NbNiO4 [P2/c], (0 0 1) slab, 9.9 Å slab
functional: optB88-vdW
net moment: 0.17 μB/atom

GdNaSSe [R3m], (11-20) slab, 4.1 Å slab
functional: PBEsol
net moment: 1.75 μB/atom

L12 MnNi3, (1 1 1) slab, 6.2 Å slab
functional: LDA
net moment: 1.41 μB/atom

As2BaCr2 [I4/mmm], (1 0 1) slab, 11.8 Å slab
functional: PBE
remark: not the ground state
net moment: 1.12 μB/atom

CrHfN3Ti [I4mm], (1 1 0) slab, 4.3 Å slab
functional: PBEsol
net moment: 0.27 μB/atom

Ba2NbO6Ru [P4/mmm]
functional: PBE
net moment: 0.11 μB/atom

bcc Fe [Im-3m], (001) surface, 8.4 Å film
functional: PBEsol
net moment: 2.54 μB/atom

CoFe [P-6m2], (11-20) slab, 4.8 Å slab
functional: PBEsol
remark: doubtful
net moment: 2.25 μB/atom

Hf2VS6 [C2/m], sheet, 2 layers
functional: PBE+D3(BJ)
net moment: 0.11 μB/atom

Mn2Sb [P4/nmm], (1 0 0) slab, 7.7 Å slab
functional: LDA
remark: not the ground state
net moment: 1.89 μB/atom

AgFe [P4/mmm]
functional: r2SCAN
net moment: 1.50 μB/atom

AlFe4GaO8 [F-43m]
functional: rSCAN
net moment: 1.29 μB/atom

SbVSe4, sheet
functional: PBE
net moment: 0.12 μB/atom

TaVO4 [Cmmm], (100) surface, 9.8 Å film
functional: PBEsol
net moment: 0.29 μB/atom

FeI2 [P-3m1], sheet, 4 layers
functional: r2SCAN
remark: not the ground state
net moment: 1.33 μB/atom

CdCrTe2 [R3m], (0 1 0) slab, 8.9 Å slab
functional: PBE
net moment: 0.98 μB/atom